First-principles data

C (Fd-3m), interstitial iron, defect charge +1, spin magnetic moment 1 μ_B; r2SCAN meta-GGA; distance from Fe to C (the 2 nearest C) 1.75 Å; stretching force constant between Fe and C (the 2 nearest C) 23.4 eV/Å²; distance from Fe to C (the 3rd nearest C) 1.76 Å; stretching force constant between Fe and C (the 3rd nearest C) 25.8 eV/Å²; distance from Fe to C (the 4th nearest C) 1.86 Å; stretching force constant between Fe and C (the 4th nearest C) 17.2 eV/Å²